Simulation summary

Crystal; Symmetry; System; Functional; Remark; Ea = E_f + Em for diffusion along [001] mediated by Si antisite-vacancy pairs at 300 °C, effective value [eV]
titanium monosilicide; Pnma, no. 62; Ti-rich by 0.2 at.%; r2SCAN + dilute-defect thermodynamics; "this method missed its lab check on diffusion in compounds; a lower path may exist"; 13.32